Simulation summary

formula & method & energy from the start [eV] \\
\hline
Si: the Si(001) surface with 2 P and 2 H added, structure b5d3bf & r²SCAN & -3.33 \\